First-principles data

HSE06 ΔSCF on r2SCAN+rVV10 geometries run on amorphous Al2O3 bearing 7.2 OH groups per square nanometer, Si atom (bonded to 2 N and 2 C) of intact adsorbed SiMe2(NMe2)2, coverage 0.90 per nm² (remark: its lab check passed, but had no case like this; one small patch, and a learned potential made the glass; the surface is metastable, as it has a lower form) finished: Si 2p3/2 binding energy (referenced to the vacuum level of the adsorbate-free surface, calibrated to one measured line) = 106.99 eV
r2SCAN+rVV10 run on H-covered Si(001)-2×1, reaction SiHCl3(g) + H* → SiHCl2* + HCl(g) (exchange with a surface group; the two bonds swap partners) at a surface Ge atom next to Ge, 2.36 nm² cell finished: d(Si–Ge) at the TS (bond formed) = 2.79 Å, d(Cl–H) at the TS (bond formed) = 1.89 Å, TS bond length of the Si–Cl bond that is cleaved = 2.85 Å, TS bond length of the Ge–H bond that is cleaved = 1.82 Å, lower bound on the imaginary vibrational wavenumber of the transition state = 528 cm^-1
PBE0-D3(BJ)//ωB97X-D3(BJ) run on gas-phase dissociative ionization e⁻ + Ga(vinyl)2 → Ga(vinyl)⁺ + C2H3 + 2 e⁻ (remark: not checked against measurements) finished: thermochemical threshold at 0 K = 9.55 eV
DFT-LDA run on wurtzite-type AlN with boron substituted on 4.17% of the cation sites, stress-free, one quasi-random Al46B2N48 cell, single domain (remark: the same calculation in r2SCAN+rVV10 missed its lab check) finished: d33 piezoelectric coefficient = 5.7 pm/V, d31 piezoelectric coefficient = -2.4 pm/V, d15 piezoelectric coefficient = -2.8 pm/V, clamped-film piezoelectric coefficient d33,f along c = 4.27 pm/V
r²SCAN run on InGaZnO4 quenched into the amorphous state at 270 K ps⁻¹, O atom (bonded to 2 In and 1 Ga at 1.85 to 2.14 Å) (the higher in coupling of 2 such), defect-free, quenched sample 5 (remark: such values missed their lab check; a learned potential made the glass) finished: electric quadrupole coupling constant C_Q of the O-17 nucleus = 5.22 MHz, electric field gradient asymmetry parameter = 0.70
PBE0-D3(BJ)//ωB97X-D3(BJ) run on dissociation of RuCl4 into RuCl3 and Cl in the gas phase (remark: not checked against measurements; a ground state's spin is unsure) finished: bond strength (BDE, 0 K) = 2.44 eV
harmonic transition-state theory on r2SCAN+rVV10//rev-vdW-DF2 run on CHOH* → COH* + H* on the Si-terminated tetragonal MoSi2(112) surface (remark: the same calculation in rev-vdW-DF2 missed its lab check on barriers; the surface itself rearranges) finished: log10 of the rate constant of the forward reaction in s⁻¹ at 200 °C = 1.4, log10 of the rate constant of the forward reaction in s⁻¹ at 300 °C = 3.5, log10 of the rate constant of the forward reaction in s⁻¹ at 400 °C = 5.0
RPBE//rev-vdW-DF2 run on BH2I adsorbate on Mo(321) (remark: the same calculation in rev-vdW-DF2 missed its lab check) finished: surface binding energy of the adsorbate, Eb (negative if bound) = -2.36 eV, energy of formation from BH3(g), HI(g) and H2(g) = -3.02 eV
PBEsol on rescaled r2SCAN geometries run on RuSi (Pm-3m), isolated [111] nanowire with a diameter of 0.56 nm, made, 10 atoms per repeat, as Ru5Si5 (remark: this method missed its lab check on elements' work functions) finished: work function Φ = 4.56 eV
B3LYP-D4/C-PCM run on H2F3⁻-mediated Si–N bond breaking in the Si(NHSiH3)2(OH)-NHSiH3 cluster model of silicon nitride in water, 3 further explicit waters, etchant at 1 mol/L, associative path (remark: this method missed its lab check; ωB97M-V's Si-N barriers are far below those from measured etch rates) finished: G(top) − G(bottom) at 25 °C for the two points that set the ωB97M-V barrier = 52.8 kJ mol⁻¹
HSE06 on r2SCAN+rVV10 geometries run on wurtzite GaN with Er on 41.7% of the cation sites, stress-free, one quasi-random Ga28Er20N48 cell, uniform polarization reversal through the layered hexagonal structure (remark: not checked against measurements) finished: polarization switching barrier = 190.6 meV per formula unit
transition-state theory on rev-vdW-DF2//r2SCAN+rVV10 run on clean (100) surface of TiN, reaction [C2H3O2]* + Zr(NMe2)4 → NMe2* + [C2H3O2]Zr(NMe2)3* (Zr(NMe2)4 = tetrakis(dimethylamido)zirconium) at a full inhibitor layer of acetic acid (bound by AcOH → C2H3O2* + ½ H2; 5.6 per nm²), 1.78 nm² cell, gas at 10 Pa (remark: not checked against measurements; a higher saddle may lie on the way; an unconfirmed saddle; its electronic state is in doubt; the product can fall back, so it assumes a further step that takes 1 s; with estimated vibrations) finished: common logarithm of the net per-site reaction rate in s⁻¹ at 150 °C, competition from other reactions ignored = -30.7, common logarithm of the net per-site reaction rate in s⁻¹ at 250 °C, competition from other reactions ignored = -27.1, common logarithm of the net per-site reaction rate in s⁻¹ at 350 °C, competition from other reactions ignored = -26.0
RPBE run on clean TiC(100) surface with an adsorbed Rh_5 cluster, unreacted with the surface (remark: the same calculation in r2SCAN+rVV10 missed its lab check; a larger cell may hold a lower, longer shape; rests on an intact structure that is metastable against reacting with the surface) finished: energy of the heaped or upright form less the flat-lying form = 0.45 eV
optB88-vdW//rev-vdW-DF2 run on reaction AlH(Cp)* → Al(Cp)* + H* on Al-terminated Al3Ti(110) (remark: this method puts whole depositions too far uphill) finished: reaction energy at infinite separation of the adsorbed species = 0.07 eV
r2SCAN with semicore states run on a-InGaZnO (In:Ga:Zn = 2:1:3), O atom (bonded to 1 In and 3 Ga at 1.86 to 2.33 Å), defect-free, quenched sample 1 (remark: such values missed their lab check; a learned potential made the glass; the sign means little, as η is near 1) finished: electric quadrupole coupling constant C_Q of the O-17 nucleus = 2.64 MHz
DFT-LDA run on rutile TiO2 with 1 P for Ti and 1 N for O in 8 formula units, lowest arrangement found, stress-free, space group P1, the ideal rutile cell's axes a ≤ b (remark: not checked against measurements; the cell is polar, so this may be a frozen ferroelectric's response; undoped rutile TiO2 comes out much too soft; includes local shifts around the defects) finished: ionic polarization calculated from formal charges = 27.2 μC cm⁻²
HISS run on HfZrO4 (Pc), interstitial hydrogen, net spin 1 μB at charge 0 and 0 μB at charge -1 (remark: one charge is never the lowest (negative U)) finished: configuration-coordinate difference ΔQ between the q = 0 and q = -1 equilibrium geometries = 5.74 amu^½ Å, largest shift in atomic position between the relaxed 0 and -1 charge states = 0.69 Å
RPBE//rev-vdW-DF2 run on SiH3OH adsorbed on Si-terminated Mo3Si(110) (remark: the same calculation in rev-vdW-DF2 missed its lab check) finished: surface binding energy of the adsorbate, Eb (negative if bound) = -0.96 eV, energy of formation from H2O(g), SiH4(g) and H2(g) = -1.46 eV
transition-state theory on r2SCAN+rVV10 (no better than guessing on published processes) run on amorphous WO3 with 4.1 OH per nm² (a model of tungsten's native oxide) versus amorphous SiO2 with 4.1 OH per nm², initial uptake of dimethylbis(methylcyclopentadienyl)hafnium with no inhibitor, precursor at 10 Pa (remark: this method missed its lab check on sticking probabilities; first steps on ideal surfaces, not a film's selectivity; one patch of a glass that a learned potential made; the slab has a lower form; this approach missed its lab check on selectivity) finished: log₁₀ of the uptake selectivity ratio, oxidized W over SiO2, at 150 °C = 0.7, log₁₀ of the uptake selectivity ratio, oxidized W over SiO2, at 250 °C = 1.6, log₁₀ of the uptake selectivity ratio, oxidized W over SiO2, at 350 °C = 1.9
r²SCAN run on tetragonal (P42/nmc) HfO2 with Al on 12.5% of the cation sites and compensating vacancies on 3.12% of the O sites, stress-free, one quasi-random Hf28Al4O62 cell (remark: not checked against measurements; the tetragonal cell is distorted, and is tetragonal only on average) finished: one third of the trace of the optical dielectric tensor = 4.44
r²SCAN run on WC (P-6m2), copper diffusing interstitially finished: QB(Cu, TS) from Bader charge analysis = -0.13 e, μ(Cu) at the transition state = 0.0 μ_B, transition-state relaxation volume = 13.9 Å³, minimum Cu-C distance at the transition state = 1.85 Å, minimum Cu-W distance at the transition state = 2.22 Å
scalar-relativistic r2SCAN run on isolated Mn⁰–Sb⁰ atom pair, lowest electronic state found, spin-unrestricted finished: total spin squared ⟨S²⟩ at an interatomic distance of 0.3 Å = 1.00, total spin squared ⟨S²⟩ at an interatomic distance of 0.35 Å = 1.00, total spin squared ⟨S²⟩ at an interatomic distance of 0.4 Å = 2.33, total spin squared ⟨S²⟩ at an interatomic distance of 0.45 Å = 6.01, total spin squared ⟨S²⟩ at an interatomic distance of 0.5 Å = 2.01, total spin squared ⟨S²⟩ at an interatomic distance of 0.6 Å = 2.01
r2SCAN+rVV10 run on 1T-TiS2 monolayer, free-standing, with adjacent upper-face and lower-face S vacancies at minimum separation and one Co atom, at its deepest site finished: out-of-plane distance from the centre plane of the sheet = 1.33 Å, Bader effective charge of Co, positive for electron loss = 0.29 e, Hirshfeld atomic spin moment, Co = 1.24 μ_B, net spin magnetization = 3 μ_B, d_min(Co–S) = 2.08 Å, d_min(Co–Ti) = 2.52 Å
PBE0-D3(BJ)//ωB97X-D3(BJ) run on unimolecular gas-phase decomposition of SnF4(CO) to SnF4 + CO (remark: not checked against measurements) finished: bond strength (BDE, 0 K) = 0.26 eV
r2SCAN+rVV10+SOC run on Ti-doped 2H-WSe2 monolayer (free-standing) with Ti replacing W and a neighbouring adsorbed H atom (remark: the same atoms are lower as another defect; such values missed their lab check) finished: (0/1−) defect level above the top of the valence band = 0.44 eV, (0/1−) defect level below the bottom of the conduction band = 0.97 eV, (0/-1) transition level referenced to vacuum = -4.65 eV
ωB97M-V/SMD//B3LYP-D4 run on cleavage of the Si–C bond in SiF3-CH3, a molecular model of low-k organosilicate glass, by the F⁻ ion in water, 1 further explicit water, etchant at 1 mol/L, associative path (remark: this method missed its lab check; with so few waters the separated reactants lie too high, so the etchant seems too reactive) finished: ΔG‡ at 25 °C (maximum rise in G from the reactants or any prior minimum) = 130.7 kJ mol⁻¹, log₁₀(k_TST/s⁻¹) per bond (25 °C, [etchant] = 1 M) = -10.1, log10 k_Eyring (second order, per bond, k in L mol⁻¹ s⁻¹, dilute limit, 25 °C) = -1.9
rev-vdW-DF2 run on solid CH3NOSi (SMILES O=C=N[SiH3]), molecular crystal, space group Pnma, 4 formula units per primitive cell (remark: this method missed its lab check on differences between like compounds; melting and decomposition are ignored; a very soft mode may overstate the entropy and pressure; this functional's sublimation energies depend on the pseudopotentials) finished: base-10 logarithm of the vapor pressure in Pa at -150 °C = -3.8, base-10 logarithm of the vapor pressure in Pa at -100 °C = 1.6, base-10 logarithm of the vapor pressure in Pa at -50 °C = 4.5, base-10 logarithm of the vapor pressure in Pa at 25 °C = 7.0, sublimation point at 1 Torr = 180 K
transition-state theory on r2SCAN+rVV10 run on amorphous SiO2 surface bearing 4.1 OH groups per nm², bis(ethylbenzene)molybdenum adsorbed on a full inhibitor layer of (dimethylamino)trimethylsilane (bound by SiMe3(NMe2) + H* → SiC3H9* + C2H7N; 2.8 per nm²), 1.45 nm² cell, gas at 10 Pa (remark: not checked against measurements; one patch of a glass that a learned potential made; the slab has a lower form; with estimated vibrations) finished: log10 θ_mol,eq (fractional, non-reactive) at 250 °C = -8.5
RPBE//rev-vdW-DF2 run on dissociation of adsorbed Al(C2H5)Cl2 into Al(C2H5)Cl* and Cl* on Al-terminated θ-CuAl2(001) (remark: this method puts whole depositions too far uphill) finished: reaction energy at infinite separation of the adsorbed species = -0.04 eV
PBE0-D3(BJ)//ωB97X-D3(BJ) run on gas-phase dissociative ionization e⁻ + TeH(vinyl) → TeH + C2H3⁺ + 2 e⁻ (remark: not checked against measurements) finished: thermochemical threshold at 0 K = 11.27 eV
ωB97M-V//PBE0-D3(BJ) run on gas-phase reaction AgCp + H2O → Ag(OH) + CpH (remark: not checked against measurements) finished: reaction enthalpy at 298 K = 58.3 kJ mol⁻¹, ΔrG (298 K, 1 bar) = 57 kJ mol⁻¹, ΔrG (500 K, 1 bar) = 55 kJ mol⁻¹, ΔrG (700 K, 1 bar) = 53 kJ mol⁻¹
r2SCAN+rVV10 run on TiN/Al0.67Sc0.33N/TiN stack in short circuit ((0001)-oriented wurtzite film, Ti-terminated (111) electrodes), 8 cation planes thick, ordered alloy with zigzag chains of the rarer cation, rock-salt TiN strained to fit the film, single domain, with 1/3 N added for each outermost cation at its top interface, polarized toward the top interface (remark: not checked against measurements; the electrode is strained by up to 5.6%) finished: P⊥(mid-film)/P⊥(bulk) = 105 %